Calculated properties

r²SCAN predicts that Ti3Rh6Fe2Ni [C2/m] (remark: doubtful) has a cell volume per atom of 14 A^3/atom. HSE gives Nb2GaC MAX phase (+0.8% uniaxial strain parallel to [11-20]) a calculated bandgap energy of 0.0 eV. GGA-PBEsol gives Ti5Ag3 [P4/mmm] a θD^el of 331.6 K. GGA-PBEsol gives MnPdN2 [I-42d] (-1.2% uniaxial strain parallel to [100]) a cell volume per atom of 11 A^3/atom. PET-OMat-S (machine-learned potential) gives ZrIrCuAl [P42/mmc] a ΔE relative to the F-43m configuration of 93.69 meV atom⁻¹. In experiments on KTaO3 (perovskite, Pm-3m), the density is 6.97 g/cm³. r²SCAN gives KTaO3 [Fd-3m] a ρ of 5.989 g/cm^3, an average nearest-neighbor distance of 2.137 Å, an a of 10.59 Å and a mean bond length between the K site and its 6 nearest neighbours of 2.722 Å. vdW-DF-cx predicts that InAl2 [P-3m1] (biaxially strained by -3% in the (0001) plane) has a calculated bandgap energy of 0.0 eV. TM gives Ga4N2AsSb [Pmm2] (remark: doubtful: the cell isn't fully relaxed) a calculated bandgap energy of 0.0 eV. AM05 gives Y2HfCu6 [P6/mmm] (remark: doubtful: it includes the strain energy of another functional's geometry) a ΔHf of -0.1 eV/atom. rMS-RPBEl predicts that YMn2PbSi [I4mm] (remark: not the ground state) has a density of states within about 0.2 eV of the Fermi energy of 0.476 states/eV per atom, a spin polarization near the Fermi level of -38.40 % and a max. atomic spin moment ms of 2.432 μ_B. r²SCAN gives Ba6Mo2N6O [R-3] a ΔHf of -1.2 eV/atom. PBEsol+SOC gives Lu2Mo2C3 [C2/m] (+1.5% biaxial strain parallel to (001), zero out-of-plane strain) a density of states within about 0.2 eV of the Fermi energy of 0.331 states/eV per atom.